First-principles data

formula; symmetry; functional; result
NiIr3Si2; No. 115; DFT (r2SCAN); "states at the Fermi level per eV per atom of its element (Ni 3d) 0.43; states at the Fermi level per eV per atom of its element (Ir 5d) 0.66; states at the Fermi level per eV per atom of its element (Si 3p) 0.17"
W2CoNi6; No. 12; DFT (r2SCAN); "states at the Fermi level per eV per atom of its element (W 5d) 0.83; states at the Fermi level per eV per atom of its element (Co 3d) 0.69; states at the Fermi level per eV per atom of its element (Ni 3d) 0.66"
LaAg4Al2; I4/mmm; DFT (r2SCAN); "permittivity at 633 nm (ε1) -1.5; permittivity at 633 nm (ε2) 23"
Sc6Al2N; Fm-3m; DFT (r2SCAN); "permittivity at 633 nm (ε1) -4.2; permittivity at 633 nm (ε2) 13"